DFT results

## O-on-C substitutional center near the interface of SiO$_2$ with the polar basal planes of 4H-SiC, distance 6.2 Å into the 4H-SiC layer from interface 2, 4H-SiC C-face (000$\bar{1}$) / SiO$_2$, site with 4 bonds to Si
TASK results
remark: one site in one model; shallow levels aren't counted
lowest-formation-energy charge state with the Fermi level at the valence band edge of 4H-SiC: 2 e
stable charge state at the CBM of 4H-SiC: 0.00 e